{"formula": "CsKRb2Br4F4", "sg": "Amm2", "xc": "DFT-r2SCAN", "density [g/cm^3]": 3.740, "mean NN distance [Å]": 2.542, "lattice parameter a [Å]": 5.769, "b lattice parameter [Å]": 5.769, "length of lattice vector c [Å]": 19.70, "mean nearest-neighbour (NN) distance of cesium for a coordination number of 5 [Å]": 2.905}
{"formula": "Y₂AlSi₃", "sg": "Imm2", "xc": "DFT-r2SCAN", "density [g/cm^3]": 4.034, "mean NN distance [Å]": 2.563, "lattice parameter a [Å]": 4.107, "b lattice parameter [Å]": 4.146, "length of lattice vector c [Å]": 13.97, "mean distance between the yttrium site and the 12 closest atoms [Å]": 3.132}
{"formula": "NbTiPd₂Cu₂Al₂", "sg": "P-4m2", "xc": "DFT-r2SCAN", "density [g/cm^3]": 7.631, "mean NN distance [Å]": 2.647, "lattice parameter a [Å]": 4.291, "mean distance between the niobium site and the 14 closest atoms [Å]": 2.860}
{"formula": "magnesium germanium nitride", "sg": "I-42d", "xc": "DFT-r2SCAN", "density [g/cm^3]": 4.425, "mean NN distance [Å]": 1.923, "lattice parameter a [Å]": 4.676, "length of lattice vector c [Å]": 8.577, "mean distance between the magnesium site and the 4 closest atoms [Å]": 2.081, "experimental value": "MgGeN2 (Pna21): density = 4.41 g/cm³ (X-ray density, X-ray powder diffraction)"}
{"formula": "InAgAs₂", "sg": "P2/m", "xc": "DFT-r2SCAN", "density [g/cm^3]": 6.793, "mean NN distance [Å]": 2.602, "lattice parameter a [Å]": 4.777, "b lattice parameter [Å]": 3.943, "length of lattice vector c [Å]": 5.017, "β (conventional cell) [deg]": 105.5}
{"formula": "Sc₆Sn₂C", "sg": "Fm-3m", "xc": "DFT-r2SCAN", "density [g/cm^3]": 4.649, "mean NN distance [Å]": 2.438, "lattice parameter a [Å]": 9.052, "mean distance between the carbon site and the 6 closest atoms [Å]": 2.220}
{"formula": "BaNb₂F₆", "sg": "P-31m", "xc": "DFT-HSE06", "density [g/cm^3]": 5.346, "mean NN distance [Å]": 2.229, "lattice parameter a [Å]": 4.769, "length of lattice vector c [Å]": 6.892, "mean nearest-neighbour (NN) distance of niobium for a coordination number of 6 [Å]": 2.188}
{"formula": "In3Al2P2As3", "sg": "R3m", "xc": "DFT-r2SCAN", "density [g/cm^3]": 4.537, "mean NN distance [Å]": 2.488, "lattice parameter a [Å]": 4.136, "length of lattice vector c [Å]": 50.78, "mean distance between the aluminum site and the 4 closest atoms [Å]": 2.470}